{"compound": "bare Ru(0001) versus methylated amorphous SiO2 (a model of SiOCH), with 2.8 Si-CH3 and 1.4 OH per nm²", "system": "initial uptake of bis(2,4-dimethylpentadienyl)ruthenium after the inhibitor (dimethylamino)trimethylsilane (100 Pa; a layer with a one-molecule gap in each cell wherever it stays, which leaves SiOCH with none), precursor at 10 Pa", "method": "transition-state theory on optB88-vdW//r2SCAN+rVV10 (no better than guessing on published processes)", "remark": "r2SCAN+rVV10 missed its lab check on sticking probabilities; first steps on ideal surfaces, not a film's selectivity; one patch of a glass that a learned potential made; the slab may have a lower form; this approach missed its lab check on selectivity; uptake on Ru(0001) may be too high; uptake on SiOCH may be too low", "log10 of the uptake rate ratio of Ru(0001) to SiOCH at 150 °C": 7.7, "log10 of the uptake rate ratio of Ru(0001) to SiOCH at 250 °C": 7.0, "log10 of the uptake rate ratio of Ru(0001) to SiOCH at 350 °C": 6.6}